Calculated properties

When the (11-20) surface of Hf2CSn (R3m) (4.9 Å film) is calculated with HSE06 hybrid DFT, the calculated E$_{gap}$ is 0.0 eV.
When a (11$\bar{2}$0) slab of AuInSb (P3m1, #156) (d$_{slab}$ = 6.1 Å) is calculated with r2SCAN meta-GGA, the average distance from each atom to its closest neighbor is 2.713 Å, the slab thickness d between the centres of the outermost atoms is 5.373 Å and the shortest interatomic distance is 2.682 Å.
We ran r2SCAN meta-GGA on Mg2AgGaSe3S (Cm) and found that its median optical excitation energy is 6.283 eV and its formation energy referenced to the I$\bar{4}$2m phases of Mg$_{2}$AgGaS$_{4}$ and Mg$_{2}$AgGaSe$_{4}$ is 3.193 meV atom⁻¹.
We ran r2SCAN meta-GGA on a Ga$_\text{Al}$ center in Ag$_{4}$Cu$_{3}$Al (P3m1, #156) (1 in every 4 substituted) and found that its density of states within about 0.4 eV of the Fermi energy is 0.272 states/eV per atom.
We ran r2SCAN meta-GGA on Al$_{2}$B$_{3}$As$_{3}$Sb$_{2}$ (Imm2, #44) and found that its heat of formation is 0.1 eV per atom.
We ran WC on Cd substituting for Au in Ca2Pd3AuSi4 (P-4m2) (1 in 4) and found that its density of states within about 0.4 eV of the Fermi energy is 0.453 states/eV per atom.
We ran GGA-PBEsol on a neutral Vac$_\text{Ge}$ center (site 2 of 4) in Sn$_{3}$Ge$_{2}$ (C2, #5) (calculated in a cell of 30 atoms) and found that its density of states within about 0.4 eV of the Fermi energy is 0.288 states/eV per atom.
We ran GGA-PBEsol on PdNiTe (Pnma, #62) and found that its density of states within about 0.4 eV of the Fermi energy is 0.498 states/eV per atom.
When a neutral Vac$_\text{Te}$ center (next to 4 Mg) in Mg$_{3}$Zn$_{3}$S$_{4}$Te$_{2}$ (P3m1, #156) (36-atom supercell, elemental reference states) is calculated with PET-OMAD-S (machine-learned potential), the formation energy is 2.0 eV.
We ran HSE06 hybrid DFT on Fr8Hg2AsP3 (Pm) and found that its formation energy referenced to the R$\bar{3}$m phases of Fr$_{4}$HgP$_{2}$ and Fr$_{4}$HgAs$_{2}$ is 0.519 meV atom⁻¹.
When Ge$_{2}$Mg$_{2}$SeS$_{2}$Te (Cm, #8) is calculated with M11-L, the directionally averaged hole effective mass (harmonic mean) is 0.468 m_0 and the median optical excitation energy is 4.240 eV.
When MgAl$_{2}$O$_{4}$ (Cmcm, #63) is calculated with WC, the calculated largest spacing between adjacent energy levels near the Fermi level is 5.244 eV and the calculated E$_{LUMO}$ − E$_{HOMO}$ is 5.244 eV.